Simulation summary

Ir(CO)₂* fragmentation step giving Ir(CO)* + CO* on an Ir(211) slab; rev-vdW-DF2; breaking Ir-C bond distance at the TS: 2.37 Å; magnitude of the TS imaginary frequency with the slab atoms held fixed: 175 cm^-1; Q_ads^TS (Bader, net): -0.16 e; ΔZPE‡ (forward): -0.01 eV
Ir(CO)_ads → Ir_ads + CO_ads step on the Al/Ir-terminated IrAl(110) surface; rev-vdW-DF2; breaking Ir-C bond distance at the TS: 2.38 Å; magnitude of the TS imaginary frequency with the slab atoms held fixed: 209 cm^-1; Q_ads^TS (Bader, net): -1.31 e; ΔZPE‡ (forward): -0.04 eV
the reaction Ir(CH2CHCH2)2* + H* → Ir(CH2CHCH2)* + CH3CHCH2* on Si-terminated IrSi(011) (axes b < a < c); rev-vdW-DF2 (remark: the saddle is only one stage's, and another may be higher; DFT didn't follow the whole path); breaking Ir-C bond distance at the TS: 2.17 Å; length of the forming C-H bond in the transition state: 1.60 Å; magnitude of the TS imaginary frequency with the slab atoms held fixed: 843 cm^-1; Q_ads^TS (Bader, net): -0.39 e; ΔZPE‡ (forward): -0.09 eV